DFT results

| Formula | Case | Theory | Remark | E_B(Ir 4f7/2) (E_F = 0, calibrated to one experimental line) [eV] | Iridium 4f7/2 core-electron binding energy shift (ΔCEBE) from the same level in the substrate [eV] | Initial-state component of the Ir 4f7/2 binding energy shift with respect to the substrate line [eV] | Screening component of the substrate-referenced iridium 4f7/2 binding-energy shift [eV] |
|---|---|---|---|---|---|---|---|
| bare Ir(111) surface | surface Ir atom (bonded to H and 9 Ir, and to Si of the adsorbate; 0.1 Å above the adsorbate-free surface's top heavy atom; one of 3 alike) beside the adsorbed product of the step SiH3* → SiH2* + H* (earlier: SiH4 dissociates at its bond to H), coverage 0.98 × 10¹⁴ cm⁻² | r2SCAN ΔSCF on r2SCAN+rVV10 geometries | its lab check passed, but had no case like this; one H had left the Si atom beforehand, which the equation doesn't show; the product may have lower forms | 60.50 | -0.31 | -0.49 | 0.18 |